Simulation summary

Mg2ZnCdO4 in C2/m
functional: DFT-PBEsol
remark: doubtful
hole eff. mass (directional harmonic avg.): 1.029 m0

InScBrI3 in P1
functional: rVV10
remark: doubtful: it relaxed to a cell whose proportions differ from the given one's by over 8%
hole eff. mass (directional harmonic avg.): 0.976 m0